With r²SCAN+rVV10, we obtain for the reaction P-O + H2S → P-SH + H-O of one molecule with one P-O bond in B- and P-doped silica glass with B:P:Si = 3:2:14 (simulated as Si28B6P4O75) (single bond site chosen for a low-lying transition state (P–O, 1.58 Å), P attacked with 4 O bonded, O leaving with 1 P and 1 Si bonded at 131° to the bond, at the transition state) (remark: the glass is a bond-switching model; other bonds change too; the highest of 2 saddles; a higher saddle may lie on the way) an imaginary wavenumber ν̃‡ with the spectator glass atoms fixed of 74 1/cm, a distance between the attacked P and the leaving O of 2.21 Å, a distance of the molecule's sulfur atom from the attacked phosphorus atom of 2.08 Å, a r(S_mol···H_transferred) of 3.56 Å and a distance between the leaving-group oxygen and the transferring hydrogen of 1.62 Å.

With RPBE, we obtain for Re5/Rh(111) (most stable configuration found, no reaction with the surface) (remark: the same calculation in r2SCAN+rVV10 missed its lab check) a per-atom dissociation energy of the supported cluster into isolated adatoms of 1.02 eV, an E_detach (one atom to an isolated adatom) of 1.50 eV, a formation energy per metal atom (reference: bulk metal) of 1.43 eV, a cluster binding energy per atom with respect to atoms in vacuum (> 0 if bound) of 5.62 eV and a ΔE of fission into supported clusters of size 3 and 2 of 1.98 eV.

With RPBE on rescaled r²SCAN geometries, we obtain for the As–N complex, with As substituting for Si and N sitting off-center in the Ni vacancy, in NiSi (Pnma) (MnP-type structure, 96-site supercell, pair separation 2.82 Å, lattice-site separation 2.36 Å, no shared host neighbors, N coordinated by 3 Si and 1 Ni) (remark: not checked against measurements; may include binding to the vacancy beside N; the interaction reaches far, so further shells and periodic images may matter) a binding energy (positive for attraction) of 0.180 eV.

With HSE06 ΔSCF, we obtain for an O atom (bonded to 4 Zr at 2.07 to 2.78 Å; 3.1 Å from the defect's centre; 5.9 Å into the amorphous ZrO2 from the other interface) at an O vacancy (charge +2; 5.7 Å into the amorphous ZrO2 from the interface) in a stack of ZrO2 on Al2O3 (both amorphous) (remark: atoms' shifts narrowly missed their lab check; one small model of the interface; includes a wider rearrangement of the stack) an O 1s binding energy shift relative to the average inside the defect-free amorphous ZrO2 of 0.66 eV.

With PBEsol on HSE06 geometries, we obtain for the (Al_C–Be_C) defect complex in diamond (C) (charge +1, spin 1, about C3v symmetry, nucleus: C with 3 C at 1.50 to 1.52 Å and 1 Al at 1.96 Å, with the most spin, mean of 3 alike) a carbon-13 contact hyperfine coupling of 22.7 MHz, a dipolar part of the ¹³C hyperfine interaction, (A∥ − A_iso)/2 of 14.3 MHz and a net unpaired spin inside the atomic Voronoi polyhedron of 0.251 electrons.

Calculations on the point defect Mg_Al in alpha-Al2O3 (R-3c) (N↑ − N↓ equivalent to 1 μB at q = 0 and 0 μB at q = -1) with HISS (remark: this method missed its lab check) yield a (0/-) thermodynamic transition level above the valence band edge of 1.18 eV and a (0/-) thermodynamic transition level below the conduction band edge of 8.26 eV. In the lab, Al2O3 (sapphire, R-3c) shows a defect level above the valence band of 0.7 eV (single crystal, for Mg, 220 to 300 K, acceptor, thermal energy to free trapped hole, compensated crystals after UV excitation, thermal recombination kinetics).

Calculations on the reaction O-H* + O-ZnEt* → (O)2Zn* + C2H6 (later ligand exchange; following O-H* + ZnEt2 → O-ZnEt* + C2H6; the grafted Zn is bonded to one O and one OH of the surface) on hydroxylated rutile SnO2(110) (4.7 terminal OH nm⁻², 4.7 bridging OH nm⁻²) (1.29 nm² simulation cell) with r²SCAN+rVV10 (remark: sensitive to the slab's thickness) yield a d(H–C) at the TS (bond formed) of 1.43 Å, a d(Zn–O) at the TS (bond formed) of 2.72 Å, a d(O–H) at the TS (bond cleaved) of 1.23 Å, a d(Zn–C) at the TS (bond cleaved) of 2.09 Å and a lower bound on the size of the imaginary frequency along the reaction coordinate at the TS of 1153 1/cm.

Calculations on the (Ca_Ga–Ga_i) defect complex in monoclinic Ga2O3 (charge +2, on the Ga site with 4 O at 1.84 to 1.87 Å and the Ga site with 6 O at 1.94 to 2.07 Å, atom: O with 4 Ga at 1.88 to 2.22 Å and 1 Ca at 2.59 Å, 1.8 Å from the defect) with DFT (r2SCAN) yield a ground-state Bader charge of O of -1.32 e and a defect-induced change in the Bader charge on oxygen of -0.01 e.

With r²SCAN on HSE06 geometries, we obtain for Na on Mg's site next to Ti on Mg's site in MgO (Fm-3m) (charge 0, spin 1/2, about Cs symmetry, nucleus: O with 1 Ti at 2.07 Å and 5 Mg at 2.12 to 2.18 Å, 2.07 Å from the atom with the most spin) an oxygen-17 quadrupole coupling constant (QCC) of -0.42 MHz and a net unpaired spin inside the atomic Voronoi polyhedron of -0.002 electrons.

With r²SCAN+rVV10, we obtain for the reaction OH* + phenol → OPh* + H2O (surface group's replacement) on hydroxylated wurtzite ZnO(0001) surface with a bridging OH density of 5.6 nm⁻² (1.08 nm² simulation cell) (remark: the polar slab has an unscreened field; the product isn't quite the equation's) a formed Zn-O bond length in the final state (FS) of 1.95 Å.

Calculations on the (As_Ge–As_Ge) defect complex in rutile GeO2 (P42/mnm) (charge +1, spin 1/2, about C2v symmetry, nucleus: O with 2 As at 1.81 to 2.01 Å and 1 Ge at 1.95 Å, 2.01 Å from the atom with the most spin, mean of 2 alike) with DD-PBE0 on HSE06 geometries (remark: this charge is never the stable one) yield a ¹⁷O A_iso of -121 MHz, an electron–nuclear dipolar coupling constant T for ¹⁷O (A∥ = A_iso + 2T) of -14.8 MHz, an oxygen-17 quadrupole coupling constant (QCC) of 9.07 MHz and a net unpaired spin inside the atomic Voronoi polyhedron of 0.093 electrons.

With DFT (r2SCAN), we obtain for the (B_Ga–Vac_Ga) defect complex in wurtzite GaN (P63mc) (charge -2, C1 symmetry, atom: the defect's B, with 4 N as neighbours) (remark: the defect has a further local mode, which wasn't calculated) an on-site force constant along the stiffest axis (all other atoms fixed) of 19.1 eV/Å², an on-site IFC (intermediate axis, other atoms fixed) of 16.0 eV/Å² and a lowest eigenvalue of the single-atom Hessian (all other atoms frozen) of 13.8 eV/Å².

With hybrid DFT (HSE06), we obtain for the (Ba_Hf–F_i) defect complex in baddeleyite-type HfO2 (ground-state structure at each charge state q) (remark: not checked against measurements) a lowest principal value of the force dipole tensor at defect charge q = -3, Fermi level at the top of the valence band (positive when it dilates the crystal) of 25.7 eV, a P_2 (principal elastic dipole components ordered P_1 ≤ P_2 ≤ P_3, positive = expansive), q = -3, E_F = E_VBM of 28.6 eV and a highest principal component of the elastic dipole tensor, P_max (charge state -3, Fermi level at the valence band maximum, positive for expansion of the host) of 40.4 eV.

With RPBE, we obtain for oxygen diffusion along the (10-11)[1-210] symmetric tilt grain boundary in hexagonal close-packed titanium (remark: the same calculation in r2SCAN missed its lab check) an activation energy Q for diffusion parallel to [1-210], incl. any defect formation of 1.73 eV, an activation energy Q for diffusion parallel to [10-1-2], incl. any defect formation of 1.81 eV, an activation energy difference relative to bulk diffusion, along the easiest direction of -0.20 eV and an activation energy in the easiest direction minus the bulk value, plus the segregation energy of -0.24 eV.

With r²SCAN+rVV10, we obtain for the Sn_2 cluster on H-terminated 4H-SiC(0001) (one H per top-layer Si atom) (most stable configuration found, no reaction with the surface) (remark: this method missed its lab check) a per-atom dissociation energy of the supported cluster into isolated adatoms of 0.92 eV, an E_detach (one atom to an isolated adatom) of 1.85 eV and a cluster binding energy per atom with respect to atoms in vacuum (> 0 if bound) of 1.44 eV.

Calculations on a C atom (bonded to 1 H at 1.09 Å and 3 Si at 1.79 to 1.84 Å; bonded to the added H; 1.0 Å into the 4H-SiC from the interface) at N on C's site with added H (charge 0; 2.1 Å into the 4H-SiC from the interface) in a stack of SiO2/4H-SiC(11-20) interface with hybrid DFT (HSE06) (remark: one small model of the interface) yield an IAO-derived net atomic charge q(C) in the ground state of -1.11 e.

Calculations on SiH3CH3 adsorbed on Si-terminated tetragonal MoSi2(112) precovered with 4.0 N(CH3)2 per nm² (1.24 nm² cell) with rev-vdW-DF2 yield a r(C–H) within the adsorbate of 1.10 Å, a r(C–Si) within the adsorbate of 1.88 Å and a maximum Si-H bond length within the adsorbate of 1.50 Å.

Calculations on the point defect Nb_Ge in α-Ge (expt. lattice, Q = -1, S = 1, quasi-Td local symmetry) with DD-PBE0 on HSE06 geometries yield an integrated spin density summed over all Ge sites of 0.50 electrons and an integrated spin density summed over all Nb sites of 1.50 electrons.

Calculations on polar o-HfO2 co-doped on the cation sublattice with Mg (6.25%) and Mo (6.25%) (zero stress, single Hf28Mg2Mo2O64 SQS, homogeneous polarization switching via the tetragonal phase) with DFT-LDA (remark: the same calculation in r2SCAN+rVV10 missed its lab check; the tetragonal structure is distorted; real films switch at far lower fields) yield an intrinsic coercive field for forward switching, from the steepest slope of the energy path of 15.7 MV/cm and a backward intrinsic coercive field (maximum-slope estimate from the switching path) of 16.1 MV/cm.

Calculations on a surface Cu atom (bonded to 9 Cu, and to Si of the adsorbate; level with the adsorbate-free surface's top heavy atom) beside intact adsorbed SiF3 on bare Cu(111) (coverage 1.14 per nm²) with r²SCAN+rVV10 yield a lower end of the Cu–Cu bond-length range of 2.51 Å, a largest bonded Cu–Cu distance of 2.54 Å and a length of the Cu-Si bond to the adsorbed species of 2.26 Å.

With r²SCAN with half a core hole, we obtain for an O atom (neighbours Ga at 1.81 Å (which has 4 O), Ga at 1.95 Å (5 O), Zn at 2.08 Å (5 O)) in amorphous phase of In-Ga-Zn-O with 2:2:1 cation stoichiometry (pristine, quenched model 6, 1 eV broadening, energies calibrated against the measured ZnO peak) (remark: such values missed their lab check; a learned potential made the glass) an O K-edge absorption threshold (taken at a cross-section of 0.25 Mb) of 532.36 eV, a normalized first moment of the O K-edge XAS spectrum over 528–548 eV of 538.98 eV, an energy of the 1st of 2 peaks in the oxygen K-edge X-ray absorption spectrum of 535.5 eV and an O K-edge photoabsorption peak location (no. 2 of 2) of 542.0 eV.

With rev-vdW-DF2, we obtain for the reaction MoH2Cp2(g) + 14 H2(g) → Mo(s) + 10 CH4(g) (remark: this method missed its lab check, putting depositions too far uphill) an electronic energy change of the reaction, ΔE of -11.79 eV, a Gibbs free energy change at 200 °C for gaseous reactants and products each at 1 bar of -7.29 eV, a Gibbs free energy change at 300 °C for gaseous reactants and products each at 1 bar of -6.82 eV and a Gibbs free energy change at 400 °C for gaseous reactants and products each at 1 bar of -6.30 eV.

Calculations on the aqueous cleavage of the Si-O bond of Si(OH)2F-OSi(OH)3 (a cluster model of SiO2) by HF2⁻ (6 further explicit waters, etchant at 1 mol/L, associative path) with LC-ωPBE-D3(BJ)/SMD//B3LYP-D4 (remark: this method missed its lab check) yield a Gibbs free energy of association of the separated reactants into the reactant complex at 25 °C of -10.1 kJ mol⁻¹, a G(TS1) − G(separated reactants) for Si–F bond formation with H transfer at 25 °C of 33.5 kJ mol⁻¹, a relative Gibbs energy of the intermediate adduct (25 °C, separated reactants taken as zero) of 0.1 kJ mol⁻¹, a Gibbs free energy ΔG at 25 °C of the second transition state, in which the Si–O bond breaks and H is transferred, referenced to infinitely separated reactants of 30.2 kJ mol⁻¹ and a Gibbs energy ΔG of the post-reactive complex relative to the reactants at infinite separation (25 °C) of -13.1 kJ mol⁻¹.

Calculations on SiF3–NHBH2 + H2O (aqueous Si–N cleavage assisted by H3PO4, SiBN cluster model) (3 additional explicit water molecules, 1 M etchant, associative mechanism) with LC-ωPBE-D3(BJ)/SMD//B3LYP-D4 (remark: this method missed its lab check) yield a ΔG(TS4) vs. separated reactants (Si–N cleavage, 25 °C) of 28.5 kJ mol⁻¹ and a Gibbs energy ΔG of the post-reactive complex relative to the reactants at infinite separation (25 °C) of -21.6 kJ mol⁻¹.

With transition-state theory with Eckart tunneling on CCSD(T)//ωB97X-D3(BJ), we obtain for the exchange reaction RuCl4(g) + SiH2I2(g) → RuCl3I(g) + SiH2ClI(g) (remark: not checked against measurements; a ground state's spin is unsure; part of the path wasn't followed, so the barrier may be higher; its basis overbinds saddles with such heavy atoms, so the barrier is probably too low) a log10 of the high-pressure-limit rate constant (cm³ molecule⁻¹ s⁻¹) at 100 °C of -22.8, a log10 of the high-pressure-limit rate constant (cm³ molecule⁻¹ s⁻¹) at 200 °C of -21.1, a log10 of the high-pressure-limit rate constant (cm³ molecule⁻¹ s⁻¹) at 300 °C of -20.0 and a log10 of the high-pressure-limit rate constant (cm³ molecule⁻¹ s⁻¹) at 400 °C of -19.2.

Calculations on the exchange reaction NbF5(g) + In(CH3)3(g) → Nb(CH3)F4(g) + In(CH3)2F(g) with ωB97M-V//ωB97X-D3(BJ) yield an Eckart tunnelling correction κ for the highest-energy TS at 100 °C of 1, an Eckart tunnelling correction κ for the highest-energy TS at 200 °C of 1, an Eckart tunnelling correction κ for the highest-energy TS at 300 °C of 1 and an Eckart tunnelling correction κ for the highest-energy TS at 400 °C of 1.

With DD-PBE0 on HSE06 geometries, we obtain for Al on Hf's site next to La on Hf's site in HfZrO4 (Pc) (polar orthorhombic phase, Hf and Zr in alternate (001) planes, charge -1, spin 1/2, about C1 symmetry, nucleus: Hf with 7 O at 2.08 to 2.20 Å, 3.55 Å from the atom with the most spin) (remark: this charge is never the stable one) a net unpaired spin inside the atomic Voronoi polyhedron of -0.002 electrons.

With HSE06-D3//r²SCAN+rVV10, we obtain for ZnEt2 adsorbed on amorphous Ta2O5 with 4.7 OH per nm² (not dissociated, surface concentration 0.79E14 cm-2) (remark: not checked against measurements; one small patch, and a learned potential made the glass; the surface is metastable, as it has a lower form) an E_ads (negative for stable adsorption) of -1.11 eV.

With hybrid DFT (HSE06), we obtain for an O vacancy near the interface of Al2O3 on As-terminated In0.5Ga0.5As(001) (1.3 Å into the amorphous Al2O3 from interface 2, the lower As-terminated (001) face of In0.5Ga0.5As against Al2O3, at a site bonded to 3 Al) (remark: one site in one model; one charge is only metastable; includes a wider rearrangement of the stack; not converged with the cell's size; a lower structure may be missing; this method missed its lab check; includes rebonding) a vertical charge transition level above the In0.5Ga0.5As VBM (charge +1 → +2) of -0.10 eV, a structural relaxation energy after vertical charging, q = +1 to q = +2 of 1.24 eV and a ΔQ (+2/+1) of 16.8 amu^½ Å.

Calculations on the (Au_Si–Ga_Si) defect complex in c-Si (N↑ − N↓ equivalent to 1 μB at q = -1 and 0 μB at q = -2) with DFT (r2SCAN) (remark: one charge would lose its carrier to a band) yield a ΔQ (-1/-2) of 2.10 amu^½ Å and a largest atomic displacement between the -1 and -2 charge states of 0.10 Å.

Calculations on an O atom (bonded to 1 In, 2 Ga and 1 Zn; 2.93 Å from the defect) at interstitial H (charge +1; as a hydroxyl; nearest metals Ga at 2.5 Å, Ga at 2.6 Å, Ga at 2.6 Å, Ga at 3.1 Å and Ga at 3.2 Å) in amorphous phase of In-Ga-Zn-O with 1:4:1 cation stoichiometry with HSE06 on r²SCAN geometries (remark: such values missed their lab check; a learned potential made the glass) yield a NQCC C_Q for ¹⁷O of 4.05 MHz.

Calculations on O-doped GaAlAs2 (P-4m2, 3.12% of As sites substituted, 6.8×10²⁰ cm⁻³) (ordered alloy, periodic neutral dopants, undoped r2SCAN lattice parameters, site sym. m, w/o SOC) with TASK on r²SCAN geometries (remark: not checked against measurements; another form is close in energy, and other methods may prefer it) yield a change in VBM energy due to doping, with the host atom cores as reference of -0.076 eV, a fraction of spectral weight preserved at the valence band edge of 89 %, an O contribution to the valence band maximum of 0.8 %, a VBM exchange splitting ΔE_ex (minority − majority) of 0.020 eV, a CBM shift upon doping, with host-core alignment of -0.008 eV and a spectral weight retained by the conduction band edge of 74 %.